Computed values

We ran r2SCAN meta-GGA on Eu3S4 (space group I-43d) and found that its average QTAIM atomic volume of Eu is 17.8 Å3 and its average QTAIM atomic volume of S is 26.1 Å3. When tetragonal MgSnMoO6 (space group P42nm) is calculated with r2SCAN meta-GGA, the average QTAIM atomic volume of Mg is 4.7 Å3, the average QTAIM atomic volume of Sn is 9.8 Å3, the average QTAIM atomic volume of Mo is 8.4 Å3 and the average QTAIM atomic volume of O is 13.2 Å3. We ran r2SCAN meta-GGA on hexagonal Mg4Ir2InSi (space group P-6m2) and found that its average QTAIM atomic volume of Mg is 6.4 Å3, its average QTAIM atomic volume of Ir is 37.6 Å3, its average QTAIM atomic volume of In is 22.2 Å3 and its average QTAIM atomic volume of Si is 21.0 Å3. When Ti2In (space group Cmcm) is calculated with r2SCAN meta-GGA, the average QTAIM atomic volume of Ti is 15.1 Å3 and the average QTAIM atomic volume of In is 25.8 Å3. When tetragonal Ba2SrSc2O6 (space group I4/mmm) is calculated with r2SCAN meta-GGA, the average QTAIM atomic volume of Ba is 23.9 Å3, the average QTAIM atomic volume of Sr is 16.2 Å3, the average QTAIM atomic volume of Sc is 9.3 Å3 and the average QTAIM atomic volume of O is 15.5 Å3. We ran r2SCAN+U on triclinic ZnIn2CrO6 (space group P1) and found that its average QTAIM atomic volume of Zn is 9.3 Å3, its average QTAIM atomic volume of In is 11.8 Å3, its average QTAIM atomic volume of Cr is 7.0 Å3 and its average QTAIM atomic volume of O is 12.1 Å3. We ran r2SCAN meta-GGA on TlPbYF6 (space group P42nm) and found that its average QTAIM atomic volume of Tl is 31.3 Å3, its average QTAIM atomic volume of Pb is 23.5 Å3, its average QTAIM atomic volume of Y is 12.7 Å3 and its average QTAIM atomic volume of F is 18.3 Å3. When orthorhombic MgRh2O4 (space group Pnma) is calculated with r2SCAN meta-GGA, the average QTAIM atomic volume of Mg is 4.9 Å3, the average QTAIM atomic volume of Rh is 11.7 Å3 and the average QTAIM atomic volume of O is 10.5 Å3. We ran r2SCAN+rVV10 on tetragonal CsCdIn2Cl5 (space group I4/mcm) and found that its average QTAIM atomic volume of Cs is 34.7 Å3, its average QTAIM atomic volume of Cd is 19.1 Å3, its average QTAIM atomic volume of In is 28.5 Å3 and its average QTAIM atomic volume of Cl is 30.9 Å3. When monoclinic CrMnP2 (space group P21/m) is calculated with r2SCAN meta-GGA, the average QTAIM atomic volume of Cr is 9.9 Å3, the average QTAIM atomic volume of Mn is 10.1 Å3 and the average QTAIM atomic volume of P is 18.7 Å3. We ran r2SCAN meta-GGA on orthorhombic VCoB (space group Cmcm) and found that its average QTAIM atomic volume of V is 8.6 Å3, its average QTAIM atomic volume of Co is 12.2 Å3 and its average QTAIM atomic volume of B is 8.2 Å3. When monoclinic Na2AgPaSe4 (space group P2/m) is calculated with r2SCAN+rVV10, the average QTAIM atomic volume of Na is 9.4 Å3, the average QTAIM atomic volume of Ag is 19.6 Å3, the average QTAIM atomic volume of Pa is 20.0 Å3 and the average QTAIM atomic volume of Se is 34.2 Å3. When Sr4RhAu (space group P4/mmm) is calculated with r2SCAN meta-GGA, the average QTAIM atomic volume of Sr is 24.6 Å3, the average QTAIM atomic volume of Rh is 52.8 Å3 and the average QTAIM atomic volume of Au is 54.5 Å3. We ran r2SCAN meta-GGA on Au6Bi5 (space group Cmmm) and found that its average QTAIM atomic volume of Au is 23.3 Å3 and its average QTAIM atomic volume of Bi is 25.1 Å3. We ran r2SCAN+U on monoclinic NaFeCmWO6 (space group P21) and found that its average QTAIM atomic volume of Na is 8.2 Å3, its average QTAIM atomic volume of Fe is 9.4 Å3, its average Bader volume of Cm is 16.0 Å3, its average QTAIM atomic volume of W is 8.7 Å3 and its average QTAIM atomic volume of O is 13.0 Å3. We ran r2SCAN meta-GGA on orthorhombic Zr6AgBi (space group Fmmm) and found that its average QTAIM atomic volume of Zr is 20.8 Å3, its average QTAIM atomic volume of Ag is 24.6 Å3 and its average QTAIM atomic volume of Bi is 30.4 Å3. When cubic Ni5InSe8 (space group F-43m) is calculated with r2SCAN meta-GGA, the average QTAIM atomic volume of Ni is 11.8 Å3, the average QTAIM atomic volume of In is 20.0 Å3 and the average QTAIM atomic volume of Se is 24.6 Å3. We ran r2SCAN+rVV10 on monoclinic C9H16BF4FeN5O3 (space group Cc) and found that its average QTAIM atomic volume of Fe is 11.1 Å3, its average QTAIM atomic volume of B is 1.0 Å3, its average QTAIM atomic volume of C is 9.3 Å3, its average QTAIM atomic volume of O is 16.3 Å3, its average QTAIM atomic volume of N is 11.8 Å3 and its average QTAIM atomic volume of H is 6.2 Å3. When tetragonal Ce4PaO10 (space group I4/mmm) is calculated with r2SCAN meta-GGA, the average QTAIM atomic volume of Ce is 15.3 Å3, the average QTAIM atomic volume of Pa is 15.2 Å3 and the average QTAIM atomic volume of O is 12.6 Å3. When orthorhombic Pt2HfSi (space group Cmcm) is calculated with r2SCAN meta-GGA, the average QTAIM atomic volume of Pt is 20.2 Å3, the average QTAIM atomic volume of Hf is 12.8 Å3 and the average QTAIM atomic volume of Si is 10.4 Å3. When monoclinic CrNb2O6 (space group C2/c) is calculated with r2SCAN+U, the average QTAIM atomic volume of Cr is 15.4 Å3, the average QTAIM atomic volume of Nb is 9.2 Å3 and the average QTAIM atomic volume of O is 14.0 Å3. When C6H6CuN5 (space group Pmmn) is calculated with r2SCAN+rVV10, the average QTAIM atomic volume of Cu is 12.5 Å3, the average QTAIM atomic volume of C is 9.6 Å3, the average QTAIM atomic volume of N is 19.5 Å3 and the average QTAIM atomic volume of H is 6.1 Å3. When 2H-niobium diselenide (space group P63/mmc) is calculated with r2SCAN+rVV10, the average QTAIM atomic volume of Nb is 13.9 Å3 and the average QTAIM atomic volume of Se is 27.0 Å3. We ran r2SCAN meta-GGA on tetragonal Ba2Pt4AgSn3 (space group P-4m2) and found that its average QTAIM atomic volume of Ba is 25.3 Å3, its average QTAIM atomic volume of Pt is 26.5 Å3, its average QTAIM atomic volume of Ag is 20.1 Å3 and its average QTAIM atomic volume of Sn is 21.0 Å3.